DFT results

| crystal | symmetry | case | theory | remark | result |
|---|---|---|---|---|---|
| TiN(111), with a full layer of O in the places of the next N, and H on one O in three | - | RuO4 adsorbed, 0.93 nm² cell | transition-state theory on rev-vdW-DF2//r2SCAN+rVV10 | not checked against measurements; includes a rearrangement of the surface | activation energy for molecular desorption from the Arrhenius equation at 250 °C 2.72 eV; base-10 logarithm of the rate constant for desorption of the intact molecule in s⁻¹ at 150 °C -16.0; base-10 logarithm of the rate constant for desorption of the intact molecule in s⁻¹ at 250 °C -9.8; base-10 logarithm of the rate constant for desorption of the intact molecule in s⁻¹ at 350 °C -5.6; base-10 logarithm of the rate constant for desorption of the intact molecule in s⁻¹ at 450 °C -2.6 |
| extra Ca atom in organosilicate glass (SiCOH) with one methyl group to three Si | - | defect charge +1, E_F at mid-gap, mean over cells (lowest-energy site in each) | PBEsol on r2SCAN geometries | not checked against measurements; the glass is a bond-switching model | solution energy with bulk calcium as the reference state -0.24 eV; dissolution energy with respect to a free Ca atom -2.35 eV |
| indium zinc oxide (amorphous, 1 In per 3 Zn) | - | Zn atom (neighbours O at 1.96, 1.99 and 2.01 Å; H at 1.78 Å; nearest metal Zn at 2.80 Å; 1.78 Å from the defect) at an O vacancy holding one H (charge +1; as H on metal; the missing O was bonded to 1 In and 3 Zn; nearest metals In at 1.9 Å, Zn at 2.0 Å, Zn at 2.0 Å, Zn at 2.3 Å and Zn at 3.4 Å) | HSE06 on r2SCAN geometries | such values missed their lab check; a learned potential made the glass; includes a lasting rearrangement of the glass | ⁶⁷Zn NMR quadrupolar coupling parameter C_Q 14.7 MHz; η (EFG) 0.28 |
| hydroxylated (0001) slab of wurtzite ZnO (bridging OH: 5.6 nm⁻²) | - | surface O atom (bonded to Zn, and to Mo of the adsorbate; accepting an H bond from O; 0.6 Å above the adsorbate-free surface's top heavy atom) beside intact adsorbed MoO2Cl2, surface coverage 0.92 nm⁻² | r2SCAN on r2SCAN+rVV10 geometries | the slab has an unscreened polarization field; partly dissociated, with a bond stretched by over 18%; a bond of the surface opens | Bader effective charge of oxygen in the ground state -1.02 e; q_Bader(O) with the core hole (hole charge included) -0.68 e |
| IrSi growth on Si-terminated IrSi(011) (unit cell with b < a < c) by thermal ALD with Ir(CH2CHCH2)3, Si2Cl6 and H2 dosed in that order | - | doses: 10 Pa for 2 s then 100 Pa for 10 s then 100 Pa for 10 s, with 5 s purges | a mean-field microkinetic model on RPBE//rev-vdW-DF2 (worse than guessing on published processes) | this model missed its lab check; growth from the precursor alone may be false; the model has no sink for the precursor's carbon, so any that stays limits growth; no growth of IrSi; that may be false, as this functional puts deposition too far uphill | net GPC (Ir, 100 °C) 0.00 atoms/nm²; net GPC (Si, 100 °C) 0.00 atoms/nm²; net GPC (Ir, 200 °C) 0.00 atoms/nm²; net GPC (Si, 200 °C) 0.00 atoms/nm²; net GPC (Ir, 300 °C) 0.00 atoms/nm²; net GPC (Si, 300 °C) 0.00 atoms/nm² |
| Mg-substituted wurtzite ZnO (25% cation-site substitution) | - | relaxed lattice parameters and positions (zero stress), one Zn36Mg12O48 SQS, no configurational averaging | DFT (LDA) | the same calculation in r2SCAN+rVV10 missed its lab check | ε_∞ perpendicular to c 4.19; ε_∞,∥ 4.28 |
| indium gallium oxide (amorphous, 1 In per 1 Ga) | - | In atom (bonded to 4 O; 3.87 Å from the defect) at an O vacancy holding one H (charge +1; as H on metal; the missing O was bonded to 2 In and 1 Ga; nearest metals In at 1.8 Å, In at 2.0 Å, Ga at 2.8 Å, In at 3.6 Å and Ga at 3.7 Å) | HSE06 on r2SCAN geometries | such values missed their lab check, which had only other elements; a learned potential made the glass; includes a lasting rearrangement of the glass; the sign means little, as η is near 1 | ¹¹⁵In quadrupole coupling C_Q (eQV_zz/h) -302 MHz |
| zincblende Ge0.5Si0.5 | F-43m, no. 216 | Pb substitutional on Ge (Pb_Ge), ordered structure, neutral charge state, defect concentration 1×10²⁰ cm⁻³ | r2SCAN + T-matrix and Boltzmann transport | this method missed its lab check; the real, disordered material conducts heat much less well | lattice thermal conductivity at 300 K with a boundary scattering length of 20 nm 8.01 W/mK; lattice thermal conductivity at 300 K with a boundary scattering length of 100 nm 16.2 W/mK; lattice thermal conductivity at 300 K with a boundary scattering length of 1000 nm 26.0 W/mK |
| diamond cubic Si | Fd-3m | O on Si's site, in its lowest form at each charge | DFT-HSE06 | - | algebraically smallest eigenvalue of P_ij, the elastic dipole tensor, in the -1 charge state with E_F at the valence-band edge (positive if the crystal expands) -16.8 eV; intermediate principal value of the elastic dipole tensor (positive = expansive) for charge state -1, Fermi level at the VBM -5.8 eV; largest eigenvalue of the defect force-dipole tensor at charge -1, with the Fermi level at the valence band edge (positive when the defect expands the lattice) 1.2 eV |
| Hf0.5Zr0.5O2 on Si(001) with an interfacial SiO2 layer | - | mean line of the regular Si atoms inside the Si in a stack | PBEsol on HSE06 geometries | one small model of the interface; the frozen core made Si's shifts 12% too large in test molecules | spread (standard deviation) of initial-state 2p core-level shifts among silicon atoms 0.07 eV |
| electron-impact cracking of GeCl(OH)2 gas to GeCl(OH)⁺ + OH + 2e⁻ | - | - | PBE0-D3(BJ)//ωB97X-D3(BJ) | not checked against measurements | reaction threshold energy from thermochemistry at 0 K 11.97 eV |
| amorphous In-Ga-Zn oxide (In:Ga:Zn = 1:3:6) | - | 42 Zn atoms, defect-free, quenched sample 1 | LAK on r2SCAN geometries | such values missed their lab check; a learned potential made the glass | avg. ⁶⁷Zn QCC magnitude (C_Q, all sites) 22.8 MHz; site-averaged magnitude of the ⁶⁷Zn NMR quadrupolar coupling C_Q (30 sites with 4 O in the first coordination shell) 22.4 MHz; site-averaged magnitude of the ⁶⁷Zn NMR quadrupolar coupling C_Q (10 sites with 5 O in the first coordination shell) 18.2 MHz |
| added hydrogen atom in amorphous Ni50Zr50 | - | in one cell, at the highest saddle of the easiest endless path, with nearby atoms Ni 1.57, Zr 2.03, Zr 2.10 Å away, without zero-point energy | DFT-r2SCAN | this method missed its lab check on diffusion barriers; for H in metallic glasses such barriers are mostly above the measured ones; a learned potential made the glass | E_a,perm (per atom, vs. H2 gas) -0.14 eV; activation energy for diffusion 0.69 eV |
| Sb substituting for Si at the Σ9 (221)[1-10] symmetric tilt grain boundary in fluorite CoSi2 | - | replacing silicon 2.7 Å from the grain-boundary plane, one solute atom for every 1.27 nm² | DFT-r2SCAN | not checked against measurements | segregation energy relative to a substitutional site in bulk CoSi2 (negative = favorable segregation) 0.11 eV |
| AlH(CH3)2I_ad → Al(CH3)2I_ad + H_ad on Al-terminated γ-TiAl (110) | - | - | rev-vdW-DF2 | a reactant or product has no intact minimum | stretched Al-H bond length in the TS geometry (bond breaking) 2.02 Å; absolute value of the transition-state imaginary frequency, frozen slab 162 cm^-1; net QTAIM charge on the adsorbate in the transition state -1.83 e; E_ZPE(TS) − E_ZPE(IS) -0.04 eV |
| P_W in WSi2(112) (tetragonal, Si-terminated, site depth 5.1 Å) | - | - | rev-vdW-DF2 | - | signed vertical distance of P above the clean slab's top atoms -4.94 Å; distance of P from the ideal lattice position 0.67 Å; nearest-neighbor P–Si distance 2.27 Å; nearest-neighbor P–W distance 2.75 Å; Bader charge on P -0.84 e; maximum displacement of the host atoms 0.31 Å |